With r²SCAN, we obtain for Mo3MgS4 (P-1) an electron band mass of 0.93 m_0. With r²SCAN, we obtain for Na3PO2S2 (trisodium dithiophosphate) (Pbca) an electron band mass of 0.49 m_0. With r²SCAN+rVV10, we obtain for ZrPbCl6 (C2/m) an electron band mass of 2.20 m_0. Calculations on Tb3ONSe2 (C2/m) with r²SCAN yield an electron band mass of 0.98 m_0. With r²SCAN, we obtain for Ta2Sr6O11 (P1) an electron band mass of 0.73 m_0. With r²SCAN+rVV10, we obtain for C9H17NO6 (P21) an electron band mass of 5.50 m_0. Calculations on trirutile magnesium bismuthate with r²SCAN yield an electron band mass of 0.19 m_0. Calculations on NiMgKCl6 (C2) with r²SCAN+U+rVV10 yield an electron band mass of 6.30 m_0.